Simulation summary

Crystal; Space group; Functional; Bulk modulus K [GPa]
InMnNi₂; No. 225; MACE-MPA-0 (machine-learned potential); 128